Computed values

Crystal	Space group	Case	Functional	Ionisation energy [eV]
BN	P-6m2	sheet, 3 layers	DFT-LDA	6.04